Formula	Symmetry	Theory	Formation energy [eV per atom]
Al2 Ga1 N3	#36	r2SCAN	-1.35